Calculated properties

formula & symmetry & system & method & remark & result \\
\hline
ScTe$_4$ (101) surface & P4/mcc & 9.7 Å slab & WC & doubtful: it includes the strain energy of another functional's geometry & surface energy 0.4 J/m² \\
BaSrPtO3 & C2/m & Se substituting for O (site 2 of 3), 1 in 18 & HSE06 & - & substitution energy 2.5 eV \\
RuSr$_2$H$_6$ & Fm$\bar{3}$m & - & HSE06 & - & computed band gap 3.7 eV \\
SnPb$_6$S$_3$Se$_4$ & P1 & neutral S on the Pb site (site 1 of 6), 28-site supercell, all Δμ = 0 relative to the elemental phases & PBEsol & - & formation energy 2.3 eV \\